Calculated properties

At the DFT-LDA level, SnSSe in P3m1 (P3m1 configuration, 10% heteroatomic pairs) (remark: doubtful: it includes the strain energy of another functional's geometry) shows a configurational energy relative to the ordered P3m1 structure containing 40% unlike pairs of -1.532 meV per atom.